Q: What does r²SCAN+rVV10 give for ordered MgTe0.75Se0.25 (Pmn21)?
A: The density is 3.69 g/cm³, the energy above competing phases is 11 meV/atom and the cohesive energy is 3.30 eV/atom.